{"formula": "B-Nb2O5", "sg": "C2/c", "case": "Gd on Nb's site", "xc": "DD-RSH-CAM", "remark": "a charge may not be stable", "classical barrier to nonradiative capture (electron capture at charge -1) [eV]": 0.17}